## Y3Cu3AlIn2 (space group Amm2)
DFT-PBEsol results
remark: doubtful: the reference from which the result counts may be unsound
energy of mixing from YCuIn and YCuAl in the P-62m structure: 0.514 meV/atom